We ran RPBE at r2SCAN's lattice on an interstitial H atom in β-Ga<sub>2</sub>O<sub>3</sub> in C2/m, monoclinic (charge state +1, Cs symmetry) and found that its bond length H-O (at the defect) is 1.072 Å and its distance H···O (to the nearest acceptor that the defect's H faces) is 1.413 Å.
We ran r2SCAN on interstitial H next to interstitial O in monoclinic HfO2 in P21/c (charge +1, at a 3-fold site of O, C1 symmetry) and found that its bond length H-O (at the defect) is 0.975 Å, its distance H···O (to the nearest acceptor that the defect's H faces) is 1.88 Å, its bond length O-O (at the defect) is 1.490 Å and its net spin moment is 0 μB.
When a vacancy of Zn next to interstitial H in InGaZnO4 in P2/m (Ga and Zn ordered in rows, charge -1, Cs symmetry) is calculated with HSE06 at r2SCAN's lattice, the bond length H-O (at the defect) is 0.975 Å and the distance H···O (to the nearest acceptor that the defect's H faces) is 2.352 Å.
We ran RPBE at r2SCAN's lattice on the F–H complex (F<sub>i</sub>–H<sub>i</sub>) in monoclinic ZrO<sub>2</sub> in P2<sub>1</sub>/c, monoclinic (C1 geometry, q = 0) (remark: the structure may be metastable in r2SCAN) and found that its bond length H-O (at the defect) is 0.976 Å, its distance H···O (to the nearest acceptor that the defect's H faces) is 1.886 Å and its bond length F-Zr (the shortest at the defect) is 2.149 Å.